Computed values

According to hybrid DFT (HSE06), a neutral missing Zn atom (site 4 of 6) in Zn3SSe2 in P3m1 (36-atom supercell, elemental reference states) (remark: doubtful: it includes the strain energy of another functional's geometry) has a formation energy of 5.1 eV.
According to hybrid DFT (HSE06), BePbSb2 in I-42d has a computed bandgap energy of 0.0 eV.